First-principles data

DD-PBE0 gives a-InGaZnO4 (cooled at 3 K/ps) with interstitial H (remark: a learned potential made the glass; the activation energy is too high, to judge by measurements) a standard deviation over samples of the long-range migration barrier from the deepest site (charge +1) of 0.19 eV.

LDA on r2SCAN geometries predicts that the deformation-type intrinsic stacking fault (I2) on (0001) in hexagonal Ga1 N1 (P6_3mc, no. 186) (ε⊥ = +3% (tension positive), energies as enthalpies at the resulting constant normal stress) (remark: not checked against measurements) has a fault energy of 34.9 mJ/m².